Formula & Space group & System & Method & Remark & Result \\
\hline
Zr8C4O & P-4m2 & - & optB88-vdW & - & DOS near E$_F$ (about ±0.4 eV) 0.540 states/eV per atom \\
GaCuOS & No. 14 & - & r²SCAN & - & average volume per atom 16.8 Å³ per atom \\
Ge$_9$C & No. 160 & silicon at the germanium position (Si$_{Ge}$) (site 8 of 9), 1 of 36 replaced & GGA-PBEsol & - & DOS near E$_F$ (about ±0.4 eV) 0.099 states/eV per atom \\
Au$_3$Pt$_2$Y$_3$ & No. 157 & neutral interstitial gold (Au$_{i}$), supercell of 24 atoms & r²SCAN & - & DOS near E$_F$ (about ±0.4 eV) 0.504 states/eV per atom \\
ordered Hf$_{0.5}$Zr$_{0.5}$Ir$_2$Zn & No. 123 & tantalum at the zirconium position (Ta$_{Zr}$), 1 of 4 replaced & SOGGA & doubtful: it includes the strain energy of another functional's geometry & substitutional energy 0.68 eV \\
SnIn$_3$Pd$_{12}$ & No. 123 & neutral vacant indium site (Va$_{In}$) (site 1 of 2), supercell of 32 atoms & r2SCAN+SOC & - & DOS near E$_F$ (about ±0.4 eV) 0.748 states/eV per atom \\
Al$_4$RhYGe$_2$ & No. 166 & neutral vacant germanium site (Va$_{Ge}$), 32-site supercell, all Δμ = 0 relative to the elemental phases & GGA-PBEsol & - & defect formation energy 2.15 eV \\
Mg9LaY2 & C2/m & neutral Mg vacancy (site 2 of 3), 36-atom cell, from the pure elements & PET-OMat-S (machine-learned potential) & - & defect formation energy 0.77 eV \\